Calculations on ordered Sc₀.₆In₀.₄N (space group R3̄m) (at 8 GPa) with DFT-PBE yield a directionally averaged hole effective mass (harmonic mean) of 0.402 m0.
When Nb (Im-3m) is measured, the density is 8.59 g/cm³. With DFT-PBEsol, we obtain for face-centered cubic Nb a volumetric mass density of 8.521 g/cm^3, an average nearest-neighbour interatomic distance of 2.947 Å, an a of 4.168 Å and an average Nb-site bond length (12 nearest neighbors) of 2.947 Å.